DFT results

At the BLYP level, TaRh2Al (Fm-3m) shows a density of states within about 0.2 eV of the Fermi level of 1.135 states/eV per atom and a mean Fermi velocity of 2.393 10⁵ m/s. At the LAK level, Pb4PBiO (#107) shows a density of states within about 0.2 eV of the Fermi level of 0.099 states/eV per atom. According to DFT-PBEsol, PbGe2 (#164) has a density of states within about 0.2 eV of the Fermi level of 0.153 states/eV per atom, a shear modulus (Hill average) of 22.86 GPa, a Young's modulus (Hill average) of 59.01 GPa, an elastic constant C11 of 80.62 GPa, an elastic constant C12 of 29.85 GPa and an elastic constant C13 of 29.60 GPa. According to WC, ordered Sn0.5Ge2.5C (#35) has a density of states within about 0.2 eV of the Fermi level of 0.210 states/eV per atom. At the AM05 level, Zr3N (R-3c) shows a density of states within about 0.2 eV of the Fermi level of 0.812 states/eV per atom. At the M06-SX level, PdMgBa2 (#160) shows a density of states within about 0.2 eV of the Fermi level of 0.465 states/eV per atom and a mean Fermi velocity of 4.682 10⁵ m/s. According to DFT-r2SCAN, YTiPtPd (F-43m) has a density of states within about 0.2 eV of the Fermi level of 1.072 states/eV per atom and a mean Fermi velocity of 3.287 10⁵ m/s. According to HISS, Mg2HfZn6 (P6/mmm) has a density of states within about 0.2 eV of the Fermi level of 0.389 states/eV per atom.